As₂O₅ in #92 by r2SCAN meta-GGA → ρ_calc 4.44 g/cm³, E_compound − E_competing phases -144 meV/atom, atomisation energy per atom 4.06 eV per atom; vs lab value: As2O5 (P212121): cohesive energy = 4.32 eV per atom; As2O5 (phase not stated): density = 4.32 g/cm³ (amorphous powder)
indium gallium sulfide InGa₅S₆ in #8 by r2SCAN meta-GGA → ρ_calc 3.88 g/cm³, E_compound − E_competing phases 11 meV/atom, atomisation energy per atom 3.60 eV per atom
AlSmCaSiO₆ in #146 by r2SCAN meta-GGA → ρ_calc 5.80 g/cm³, E_compound − E_competing phases 81 meV/atom
GdYAl2O6 in Pmn21 by r2SCAN meta-GGA → ρ_calc 6.40 g/cm³, E_compound − E_competing phases 2 meV/atom, atomisation energy per atom 6.84 eV per atom